zinc blende AlN co-doped with 8.33% Mg and 8.33% Si on the cation sites (cell and ions relaxed to zero stress, single Al₄₀Mg₄Si₄N₄₈ SQS cell) was studied in r2SCAN+rVV10, where its volume/cation equals 20.89 Å3.